{"compound": "Co4HfZrGe4", "space_group": "No. 65", "method": "r²SCAN", "density of states within about 0.2 eV of the Fermi level [states/eV per atom]": 0.547}
{"compound": "Ti3PtSi4", "space_group": "No. 6", "method": "DFT-LDA", "density of states within about 0.2 eV of the Fermi level [states/eV per atom]": 0.639}
{"compound": "PtNi3Si4", "space_group": "No. 6", "system": "+1.5% biaxial strain in the (001) plane", "method": "revTPSS", "density of states within about 0.2 eV of the Fermi level [states/eV per atom]": 0.264}
{"compound": "Pd4GeSi", "space_group": "No. 187", "system": "at 2.5 GPa", "method": "GGA-PBE", "density of states within about 0.2 eV of the Fermi level [states/eV per atom]": 0.476}